With r2SCAN meta-GGA, we obtain for monoclinic TiOF2 (space group C2/m) a crystallographic density Dx of 3.71 g/cm^3 and a cohesive energy (E_coh) of 5.81 eV atom⁻¹. In experiments on TiOF2 (cubic, Pm-3m), the density is 3.09 g/cm³ (X-ray diffraction).
With r2SCAN meta-GGA, we obtain for tetragonal LaRu2Al2B (space group P4/mmm) a crystallographic density Dx of 6.68 g/cm^3, an energy above the convex hull of competing phases of -29 meV/atom, a cohesive energy (E_coh) of 5.67 eV atom⁻¹ and a Fermi-level density of states of 0.32 per eV per atom.
With DFT (PBE), we obtain for tetragonal Ti4Ru3Cu2 (space group I4/mmm) a crystallographic density Dx of 8.06 g/cm^3, an energy above the convex hull of competing phases of 4 meV/atom, a cohesive energy (E_coh) of 5.92 eV atom⁻¹ and a Fermi-level density of states of 0.48 per eV per atom.
Calculations on SmBiV2O8 (space group I-4) with r2SCAN meta-GGA yield a crystallographic density Dx of 6.49 g/cm^3 and an energy above the convex hull of competing phases of 10 meV/atom.
With r2SCAN meta-GGA, we obtain for cubic ScHfOsIr (space group F-43m) a crystallographic density Dx of 14.95 g/cm^3, an energy above the convex hull of competing phases of 37 meV/atom, a cohesive energy (E_coh) of 7.32 eV atom⁻¹ and a Fermi-level density of states of 0.13 per eV per atom.
With r2SCAN+rVV10, we obtain for rhombohedral SrAg2Sn2Te4 (space group R-3m) a crystallographic density Dx of 6.34 g/cm^3, an energy above the convex hull of competing phases of 47 meV/atom and a cohesive energy (E_coh) of 3.36 eV atom⁻¹.
With r2SCAN+rVV10, we obtain for hexagonal NaBaP (space group P-62m) a crystallographic density Dx of 3.78 g/cm^3, an energy above the convex hull of competing phases of -76 meV/atom and a cohesive energy (E_coh) of 3.30 eV atom⁻¹.
With r2SCAN meta-GGA, we obtain for YSiB (space group P63/mmc) a crystallographic density Dx of 4.67 g/cm^3, an energy above the convex hull of competing phases of 39 meV/atom, a cohesive energy (E_coh) of 5.69 eV atom⁻¹ and a Fermi-level density of states of 0.19 per eV per atom.
Calculations on hexagonal BaAuSi (space group P-6m2) with DFT (PBE) yield a crystallographic density Dx of 7.28 g/cm^3, an energy above the convex hull of competing phases of 41 meV/atom, a cohesive energy (E_coh) of 3.76 eV atom⁻¹ and a Fermi-level density of states of 0.71 per eV per atom.
Calculations on cubic BaTl (space group Pm-3m) with HSE06 hybrid DFT yield a crystallographic density Dx of 7.20 g/cm^3.
With r2SCAN meta-GGA, we obtain for LaCdSb2 (space group P4/nmm) a crystallographic density Dx of 7.26 g/cm^3, an energy above the convex hull of competing phases of 75 meV/atom, a cohesive energy (E_coh) of 3.29 eV atom⁻¹ and a Fermi-level density of states of 0.60 per eV per atom.
With r2SCAN meta-GGA, we obtain for LiCo2O4H (space group P-3m1) a crystallographic density Dx of 5.09 g/cm^3 and a cohesive energy (E_coh) of 4.59 eV atom⁻¹.
With r2SCAN+rVV10, we obtain for orthorhombic Rb3Ge2I2Br5 (space group Fmm2) a crystallographic density Dx of 4.03 g/cm^3 and a cohesive energy (E_coh) of 2.98 eV atom⁻¹.
Calculations on ScZrP2 (space group P4/mmm) with r2SCAN meta-GGA yield a crystallographic density Dx of 4.43 g/cm^3, an energy above the convex hull of competing phases of 7 meV/atom, a cohesive energy (E_coh) of 5.75 eV atom⁻¹ and a Fermi-level density of states of 0.33 per eV per atom.
Calculations on tetragonal Zr3Tc2Hg (space group P4/mmm) with r2SCAN meta-GGA yield a crystallographic density Dx of 9.73 g/cm^3, an energy above the convex hull of competing phases of -14 meV/atom, a cohesive energy (E_coh) of 5.41 eV atom⁻¹ and a Fermi-level density of states of 0.65 per eV per atom.
With r2SCAN meta-GGA, we obtain for Li2ZnTeS (space group P3m1) a crystallographic density Dx of 3.90 g/cm^3 and a cohesive energy (E_coh) of 3.05 eV atom⁻¹.
Calculations on tetragonal RbLaTiO4 (space group P4/nmm) with r2SCAN meta-GGA yield a crystallographic density Dx of 5.38 g/cm^3, an energy above the convex hull of competing phases of -8 meV/atom and a cohesive energy (E_coh) of 6.19 eV atom⁻¹.
With r2SCAN+rVV10, we obtain for monoclinic SnWO4 (space group P2_1/c) a crystallographic density Dx of 6.47 g/cm^3 and a cohesive energy (E_coh) of 5.88 eV atom⁻¹.
With r2SCAN meta-GGA, we obtain for hexagonal ZrRhSb (space group P6_3mc) a crystallographic density Dx of 8.78 g/cm^3, a cohesive energy (E_coh) of 5.49 eV atom⁻¹ and a Fermi-level density of states of 0.097 per eV per atom.
Calculations on ThOTe (space group P4/nmm) with r2SCAN+rVV10 yield a crystallographic density Dx of 9.58 g/cm^3, an energy above the convex hull of competing phases of -97 meV/atom and a cohesive energy (E_coh) of 6.84 eV atom⁻¹. Experiment gives it a density of 9.72 g/cm³ (PbFCl type, X-ray density, X-ray diffraction).
Calculations on cubic Zr3Bi (space group Pm-3n) with r2SCAN meta-GGA yield a crystallographic density Dx of 8.71 g/cm^3, an energy above the convex hull of competing phases of 58 meV/atom, a cohesive energy (E_coh) of 5.10 eV atom⁻¹ and a Fermi-level density of states of 1.41 per eV per atom.
With r2SCAN meta-GGA, we obtain for tetragonal Li2SrSnS4 (space group I-42m) a crystallographic density Dx of 3.23 g/cm^3, an energy above the convex hull of competing phases of -21 meV/atom and a cohesive energy (E_coh) of 3.93 eV atom⁻¹. Experimentally, it has a density of 3.296 g/cm³ (tetragonal, calculated from X-ray cell).
Calculations on orthorhombic Sb8O11 (space group Imm2) with r2SCAN meta-GGA yield a crystallographic density Dx of 5.32 g/cm^3, an energy above the convex hull of competing phases of 41 meV/atom and a cohesive energy (E_coh) of 4.03 eV atom⁻¹.
Calculations on tetragonal NaBBr4 (space group I-42m) with r2SCAN meta-GGA yield a crystallographic density Dx of 3.38 g/cm^3, an energy above the convex hull of competing phases of 28 meV/atom and a cohesive energy (E_coh) of 3.06 eV atom⁻¹.
With r2SCAN meta-GGA, we obtain for tetragonal BaNiZnP4 (space group I-4m2) a crystallographic density Dx of 4.81 g/cm^3, an energy above the convex hull of competing phases of 117 meV/atom, a cohesive energy (E_coh) of 3.70 eV atom⁻¹ and a Fermi-level density of states of 0.33 per eV per atom.
With r2SCAN meta-GGA, we obtain for KCd6As4 (space group R-3m) a crystallographic density Dx of 5.86 g/cm^3, an energy above the convex hull of competing phases of 58 meV/atom, a cohesive energy (E_coh) of 1.95 eV atom⁻¹ and a Fermi-level density of states of 0.29 per eV per atom.
Calculations on rhombohedral Ba4PtSe3 (space group R-3m) with r2SCAN+rVV10 yield a crystallographic density Dx of 5.81 g/cm^3, an energy above the convex hull of competing phases of 51 meV/atom and a cohesive energy (E_coh) of 4.85 eV atom⁻¹.
Calculations on cubic LaRhH3 (space group Pm-3m) with r2SCAN meta-GGA yield a crystallographic density Dx of 7.48 g/cm^3, an energy above the convex hull of competing phases of 5 meV/atom, a cohesive energy (E_coh) of 3.91 eV atom⁻¹ and a Fermi-level density of states of 0.31 per eV per atom.
With DFT (PBEsol), we obtain for orthorhombic Sc2WO6 (space group P2_12_12_1) a crystallographic density Dx of 6.06 g/cm^3.
With r2SCAN+rVV10, we obtain for monoclinic Ag2MgHfS4 (space group P2/m) a crystallographic density Dx of 5.95 g/cm^3 and a cohesive energy (E_coh) of 4.48 eV atom⁻¹.
Calculations on monoclinic AgBiP2S6 (space group P2_1) with r2SCAN meta-GGA yield a crystallographic density Dx of 4.21 g/cm^3, an energy above the convex hull of competing phases of 17 meV/atom and a cohesive energy (E_coh) of 3.29 eV atom⁻¹.
Calculations on rhombohedral La3Pt2 (space group R-3) with r2SCAN meta-GGA yield a crystallographic density Dx of 9.58 g/cm^3, an energy above the convex hull of competing phases of 11 meV/atom, a cohesive energy (E_coh) of 5.68 eV atom⁻¹ and a Fermi-level density of states of 0.89 per eV per atom.